First-principles data

| Compound | Space group | System | Functional | Remark | Result | measured |
|---|---|---|---|---|---|---|
| PdAg2Cu3Sn2 | Pm, monoclinic | [010]–[001] shear strain: +3% | LDA (VWN) | - | DOS within ~0.2 eV of EF 0.302 states/eV per atom | - |
| CuGaO2 | I4mm, tetragonal | under an applied pressure of 12 GPa | PBE+D3(BJ) | doubtful: the average over energy may be far from the value at the Fermi level itself, and can even change the other way | DOS within ~0.2 eV of EF 0.256 states/eV per atom | - |
| MnAs | P63/mmc | started as P63/mmc | optB88-vdW | - | DOS within ~0.2 eV of EF 0.715 states/eV per atom; Fermi velocity averaged over the Fermi surface 3.508 10⁵ m/s; near-EF spin polarization -23.42 %; largest on-site spin moment 2.759 μ_B; relative energy E_rel (reference: Pnma structure) 32.78 meV/atom | ordered moment 3.4 μB (NiAs type, for Mn) |
| NaLiAu2Ge2 | Imm2, orthorhombic | +0.8% equibiaxial strain in (100) | DFT-PBEsol | - | DOS within ~0.2 eV of EF 0.261 states/eV per atom; elastic strain energy 0.463 meV/atom; mean biaxial stress (tension positive) 0.550 GPa | - |
| BaTaO3 | Pm-3m | -2% biaxial strain in the (111) plane | r²SCAN+rVV10 | - | DOS within ~0.2 eV of EF 0.223 states/eV per atom; elastic strain energy 11.48 meV/atom; mean biaxial stress (tension positive) -6.572 GPa | - |
| cubic LaH2 | - | - | MS2 | - | DOS within ~0.2 eV of EF 0.303 states/eV per atom; Fermi velocity averaged over the Fermi surface 5.337 10⁵ m/s | - |
| LaIrGe3 | I4mm, tetragonal | cell parameters taken from LaIrSi3 | DFT (LDA) | - | DOS within ~0.2 eV of EF 0.281 states/eV per atom | - |
| HfTaCSi | R3m, rhombohedral | - | WC | - | DOS within ~0.2 eV of EF 0.653 states/eV per atom; Fermi velocity averaged over the Fermi surface 3.897 10⁵ m/s | - |